Within HISS+SOC, rhombohedral Mg1 O3 P1 [No. 148] is found to have a calculated min. direct gap of 4.763 eV. Within DD-r2SCANH, rhombohedral indium gallium zinc oxide [No. 160] (P = 2.5 GPa) is found to have a calculated min. direct gap of 4.108 eV. Experiment gives InGaZnO4 (R-3m) at ambient pressure a band gap of 3.5 eV (single crystal). orthorhombic Ag3 Nb1 Se2 Te2 [No. 35] was studied in HSE06, where its calculated min. direct gap equals 2.238 eV, its hole conductivity effective mass (directional harmonic mean) equals 0.519 m0, its G_VRH equals 10.23 GPa, its aggregate Young's modulus Y (VRH) equals 26.07 GPa, its Poisson's ratio (Hill) equals 0.274 and its isotropic aggregate V_P equals 2.485 km/s. Within r2SCANh, In2Al3As3P2 [Imm2] (at 6 GPa) is found to have a calculated min. direct gap of 2.039 eV. Within DD-RSH-CAM, cubic Cd1 Cl3 Fr1 [No. 221] (sheared by +2.25% between the [110] and [001] axes) is found to have a calculated min. direct gap of 5.108 eV. trigonal Hg2 Mg2 Se1 Te3 [No. 156] was studied in HSE06, where its calculated min. direct gap equals 0.531 eV and its hole conductivity effective mass (directional harmonic mean) equals 0.208 m0. tetragonal Al3 As2 Sb1 [No. 119] (P = 6 GPa) was studied in HSE06, where its calculated min. direct gap equals 1.936 eV. Within HSE12, rhombohedral As3 Ga4 In1 P2 [No. 160] is found to have a calculated min. direct gap of 1.689 eV. tetragonal Ba1 Sr3 Te4 [No. 123] was studied in TASK, where its calculated min. direct gap equals 3.039 eV. Within BLYP, orthorhombic Al2 Ca1 Se4 [No. 66] is found to have a calculated min. direct gap of 2.751 eV. rhombohedral Ag2 Cl6 Ge1 Sr1 [No. 146] was studied in evGW0@PBEsol, where its calculated min. direct gap equals 4.886 eV. rhombohedral Ir1 K1 S2 [No. 160] (+1.5% uniaxial deformation along [0001]) was studied in SOGGA11-X, where its calculated min. direct gap equals 4.484 eV, its strain energy per atom equals 1.381 meV atom⁻¹ and its stress along the uniaxial loading direction (positive for tension) equals 1.413 GPa.